HSE06 run on IrCo2Mn3Si6 (No. 12) finished: formation energy from the elements = -0.02 eV per atom